HSE gives In2Ga2AlP5 (indium gallium aluminum phosphide) (I-4m2, #119) a computed minimum direct band gap of 2.207 eV and a hole effective mass m_h* harmonically averaged over directions of 0.249 m_0.
LDA gives inverse spinel MgGa2O4 (Imma, #74) a computed minimum direct band gap of 2.637 eV.